formula; symmetry; case; functional; remark; result
elementary step SiHI* → SiH* + I* on Si-terminated MoSi2(10-11) (hexagonal phase); -; -; RPBE//rev-vdW-DF2; the surface itself rearranges; intrinsic activation energy of the surface step, from the adsorbed reactant 0.28 eV
Si40C44H60 model of a-SiC:H at 42 at% H; -; reaction Si-Si + H2 → Si-H + H-Si of one molecule with one Si-Si bond, at one 2.49 Å bond picked for a low product, with the attacked Si bonded to 3 C and 1 Si, and the leaving Si to 1 H, 2 C and 1 Si at angles of 96°, 107° and 119° to the bond; r2SCAN+rVV10; the glass is a bond-switching model; "ZPE(pre-reaction complex) − ZPE(free molecule) − ZPE(empty glass) 0.18 eV; zero-point vibrational energy correction to the reaction energy (isolated molecule and bare glass as reactants) 0.21 eV"
bond scission in a free Cr(PF3)2 molecule to form Cr(PF3) and PF3; -; -; r2SCAN-D4//ωB97X-D3(BJ); not checked against measurements; ΔE_diss(0 K) 0.47 eV
the gas-phase dissociative ionization e⁻ + AlOCl2 → AlOCl⁺ + Cl + 2 e⁻; -; -; B2GP-PLYP-D3(BJ)//ωB97X-D3(BJ); not checked against measurements; minimum energy thermochemically required for the reaction at 0 K 13.12 eV
zinc-blende indium phosphide; -; indium–phosphorus divacancy (VIn–VP), most stable geometry for each charge state; DD-r2SCAN; -; "Ω_rel for q = +1 with EF at the valence-band maximum 4.7 Å^3; relaxation volume in charge state +1 with the Fermi level at the conduction band minimum 18.7 Å^3; min. slope of formation energy vs. (001) biaxial tensile strain across orientational variants of the defect, q = +1, EF = VBM -46 meV/%; maximum dE_f/dε over defect orientations for biaxial tensile strain in the (001) plane, q = +1, EF at the VBM -5 meV/%; dE_f/dε for uniaxial stress ∥ [110] (ε > 0 in tension, q = +1, EF = E_VBM, min. over orientations) -38 meV/%; max. dE_f/dε over orientations (uniaxial stress ∥ [110], tensile ε > 0, q = +1, EF = E_VBM) 2 meV/%"
CH2CH2OH on Pt(111); -; -; rev-vdW-DF2; -; "net Bader charge of the adsorbate 0.07 e; ΔΦ upon adsorption (1 adsorbate per 1.29 nm²) -0.74 eV; wavenumber of the stiffest harmonic adsorbate mode 3548 cm^-1"
alumina; R-3c, No. 167; cleavage along the (10-11) plane, corundum structure, cleaved between layers 0.44 Å apart, both surfaces O-terminated; r2SCAN; not checked against measurements; "relaxed work of separation W_sep in the 1×1 surface cell (both surfaces combined) 4.91 J/m2; ideal work of separation W_sep to create two unrelaxed surfaces 7.50 J/m2; theoretical cohesive strength for rigid-block separation 53.9 GPa; displacement jump at peak traction 0.51 Å; rigid decohesion energy per bond crossing the cleavage plane 1.69 eV"
bare cobalt(0001); -; "tetrakis(dimethylamido)hafnium adsorbed on a full inhibitor layer of acetic acid (bound by AcOH → C2H3O2* + ½ H2; 6.8 per nm²), less one molecule per cell,, 1.47 nm² surface unit cell"; transition-state theory on rev-vdW-DF2//r2SCAN+rVV10; "not checked against measurements; the inhibitors move aside, over an unknown barrier; with estimated vibrations"; 150 °C rate constant for desorption as the intact molecule, as log10(k/s⁻¹) 11.7